First-principles data

compound	symmetry	system	theory	remark	result	experiment
FeCo3Ni	R3m	-	DFT-LDA	-	density of states N(E) averaged over approximately EF ± 0.2 eV 1.236 states/eV per atom; spin polarisation of the electronic states near the Fermi level -64.64 %; maximum site-projected spin moment 2.405 Bohr magnetons	-
MnP-type NiSi	-	+3% biaxial strain in the (001) plane	GGA-PBEsol	-	density of states N(E) averaged over approximately EF ± 0.2 eV 0.257 states/eV per atom; mean in-plane normal stress in the tension-positive convention 7.830 GPa	-
InBi	Immm	+0.5% uniaxial strain along [100]	GGA-PBEsol	-	density of states N(E) averaged over approximately EF ± 0.2 eV 0.441 states/eV per atom; mean magnitude of the group velocity on the Fermi surface 11.48 10⁵ m/s; longitudinal stress in uniaxial tension (+) or compression (−) 0.447 GPa	-
ScC	Fm-3m	on the lattice of NbC	GGA-PBE	-	density of states N(E) averaged over approximately EF ± 0.2 eV 0.621 states/eV per atom; mean magnitude of the group velocity on the Fermi surface 6.188 10⁵ m/s	-
Hf2S2SeTe	P3m1	-	PBE+D3(BJ)	-	density of states N(E) averaged over approximately EF ± 0.2 eV 0.412 states/eV per atom	-
rock-salt ErS	-	-	revPBE	not the ground state	density of states N(E) averaged over approximately EF ± 0.2 eV 3.681 states/eV per atom; mean magnitude of the group velocity on the Fermi surface 0.561 10⁵ m/s; spin polarisation of the electronic states near the Fermi level -93.52 %; maximum site-projected spin moment 2.364 Bohr magnetons	-
ScAsSe2Te2	P-6m2	-	GGA-PBE	doubtful	density of states N(E) averaged over approximately EF ± 0.2 eV 0.683 states/eV per atom	-
CaY2CrO6	R-3	-3% biaxial strain in the (0001) plane	BLYP	-	density of states N(E) averaged over approximately EF ± 0.2 eV 0.563 states/eV per atom; spin polarisation of the electronic states near the Fermi level 100 %; maximum site-projected spin moment 1.859 Bohr magnetons	-
VNbO4	Cmmm	-3.6% uniaxial strain along [100]	GGA-PBEsol	-	density of states N(E) averaged over approximately EF ± 0.2 eV 0.681 states/eV per atom; spin polarisation of the electronic states near the Fermi level 86.22 %; maximum site-projected spin moment 1.568 Bohr magnetons; energy relative to the unstrained structure 19.43 meV per atom; longitudinal stress in uniaxial tension (+) or compression (−) -13.92 GPa	-
Ta2V3CN4	P3m1	-	r2SCAN+rVV10	-	density of states N(E) averaged over approximately EF ± 0.2 eV 0.344 states/eV per atom	-
CuZr	Pm-3m	-	r²SCAN	-	density of states N(E) averaged over approximately EF ± 0.2 eV 1.386 states/eV per atom; mean magnitude of the group velocity on the Fermi surface 2.923 10⁵ m/s	-
BaAl4	I4/mmm	+1.5% uniaxial strain along [001]	GGA-PBEsol	-	density of states N(E) averaged over approximately EF ± 0.2 eV 0.268 states/eV per atom; energy relative to the unstrained structure 1.400 meV per atom; longitudinal stress in uniaxial tension (+) or compression (−) 1.361 GPa	-
TiMoCN	P3m1	-	DFT-LDA	-	density of states N(E) averaged over approximately EF ± 0.2 eV 0.372 states/eV per atom	-
CoCu	P2/m	-	DFT-LDA	-	density of states N(E) averaged over approximately EF ± 0.2 eV 0.950 states/eV per atom; spin polarisation of the electronic states near the Fermi level -60.15 %; maximum site-projected spin moment 1.478 Bohr magnetons	-
alpha-Sn	Fd-3m	-	DFT-LDA	-	density of states N(E) averaged over approximately EF ± 0.2 eV 0.029 states/eV per atom; G_VRH 27.79 GPa; Hill Young's modulus EH 69.32 GPa; second-order elastic constant C11 72.28 GPa; second-order elastic constant C12 32.37 GPa; second-order elastic constant C44 34.70 GPa	C11 69 GPa (cubic, single crystal), C12 29.3 GPa (gray tin, 300 K), C44 36 GPa (gray tin (α), single crystal); Sn (I41/amd): shear modulus 18.4 GPa (cast), Young's modulus 55 GPa (polycrystal, rolled)
CoNi3Si4	Pm	+3% biaxial strain in the (100) plane	DFT-LDA	-	density of states N(E) averaged over approximately EF ± 0.2 eV 0.302 states/eV per atom	-
La2CuS4	I4/mmm	-	GGA-PBE	-	density of states N(E) averaged over approximately EF ± 0.2 eV 0.187 states/eV per atom	-
TiNbCN	R3m	+3.38% shear strain between [1-100] and [0001]	GGA-PBEsol	-	density of states N(E) averaged over approximately EF ± 0.2 eV 0.352 states/eV per atom	-
PdAs2	I4/mmm	-	vdW-DF-cx	-	density of states N(E) averaged over approximately EF ± 0.2 eV 0.429 states/eV per atom; mean magnitude of the group velocity on the Fermi surface 7.744 10⁵ m/s	-
TaNb2C3	Immm	+2% biaxial strain in the (001) plane, other dimensions held	DFT-LDA	-	density of states N(E) averaged over approximately EF ± 0.2 eV 0.344 states/eV per atom; energy relative to the unstrained structure 21.16 meV per atom; mean in-plane normal stress in the tension-positive convention 14.97 GPa	-
S	C2/m	-	GGA-PBE	-	density of states N(E) averaged over approximately EF ± 0.2 eV 0.191 states/eV per atom; mean magnitude of the group velocity on the Fermi surface 6.032 10⁵ m/s	-
C15 ZrZn2	Fd-3m	at 6 GPa	DFT-LDA	-	density of states N(E) averaged over approximately EF ± 0.2 eV 1.190 states/eV per atom	-
CsKCr4As4	C2/m	at 3 GPa	LAK	-	density of states N(E) averaged over approximately EF ± 0.2 eV 0.314 states/eV per atom	-
PtNi3Ge2Si2	Pm	+3% uniaxial strain along [001], other dimensions held	DFT-LDA	-	density of states N(E) averaged over approximately EF ± 0.2 eV 0.328 states/eV per atom; energy relative to the unstrained structure 8.300 meV per atom; longitudinal stress in uniaxial tension (+) or compression (−) 6.502 GPa	-